Computed values

Cu2In2TeS3 (space group C2)
functional: hybrid DFT (HSE06)
calculated bandgap energy: 1.04 eV

tetragonal CaCu2O4 (space group I4_1/a, no. 88)
functional: DD-r²SCANH with spin-orbit coupling
calculated bandgap energy: 2.07 eV